DFT results

AuIn₃ intermetallic (No. 139) was studied in DFT-PBEsol, where its lattice constant a equals 4.457 Å, its density equals 10.00 g/cm³ and its mean distance to the nearest neighbour equals 3.151 Å.
Within PET-OMat-S (machine-learned potential), Ir3RhAl4 (Im-3m) is found to have a bulk modulus of 218 GPa.
Within PET-MAD-S 1.6+D3(BJ) (machine-learned potential), 1T-tin(IV) sulfide (+1% uniaxial strain along [1-100]) is found to have a lowest optical phonon at the zone centre (negative if imaginary) of 202.3 cm⁻¹.
Within PBEsol+D3, MgZnGeO₄ (No. 24) (remark: doubtful) is found to have a hole mass (harmonic mean over directions) of 3.073 m_e.